## ZnRuP2 in R3m, +1.6% biaxial strain in the (0001) plane
DFT-PBEsol results
lattice constant a: 3.782 Å
cell length c: 18.11 Å
D_calc: 5.074 g/cm3
average nearest-neighbor distance: 2.264 Å
shortest Zn nearest-neighbour distance: 2.327 Å
longest Zn–X distance (X = first-shell neighbor): 2.408 Å